First-principles data

DFT-HSE06 gives a neutral Si vacancy (site 3 of 3) in Ti4Pt4GeSi3 (R3m) (36-atom cell) a calculated width of the largest electronic gap close to EF of 0.303 eV, a calculated energy separation between the highest filled and lowest empty states of 0.000 eV, a cell spin magnetic moment of 2 μB and a largest on-site spin moment of 0.271 μB.

TASK predicts that wolframite indium niobate has a calculated width of the largest electronic gap close to EF of 4.381 eV and a calculated energy separation between the highest filled and lowest empty states of 4.381 eV.

DD-r2SCANH gives Mn at the Mo position (Mn(Mo)) in majindeite (Mg2Mo3O8) (1 in 6) (remark: doubtful: a label or description may not fit the structure that was computed) a calculated width of the largest electronic gap close to EF of 1.757 eV, a calculated energy separation between the highest filled and lowest empty states of 1.757 eV, a cell spin magnetic moment of 1 μB and a largest on-site spin moment of 2.360 μB.

DFT (LDA) gives BaMgBiH (P3m1) a calculated width of the largest electronic gap close to EF of 1.396 eV and a calculated energy separation between the highest filled and lowest empty states of 1.396 eV.